Simulation summary

When Ba4LuMn3O12 (R-3m) is calculated with r2SCAN+U, the average Bader volume of Ba is 22.3 Å3, the average Bader volume of Lu is 11.0 Å3, the average Bader volume of Mn is 6.5 Å3 and the average Bader volume of O is 12.8 Å3.